Computed values

According to DFT-PBEsol, MgVPCl (P4/mmm, No. 123) (-0.75% biaxial strain in the (001) plane) has a largest spin moment on one atom of 2.488 μB.
According to PBE+D3, InGaSeTe (P-6m2, No. 187) has a lowest optical phonon at the zone centre (negative if imaginary) of 31.30 cm⁻¹.